Computed values

| Formula | Symmetry | Functional | Energy of formation [eV per atom] |
|---|---|---|---|
| MnCoGe2 | P2_1/m, No. 11 | DFT-r2SCAN | -0.1 |
| PtVSbS6 | P2/m, No. 10 | r2SCAN+rVV10 | -0.6 |
| CaAl5P3 | R3m | DFT-r2SCAN | -0.5 |
| CrRuO5 | P-1, No. 2 | r2SCAN+rVV10 | -1.5 |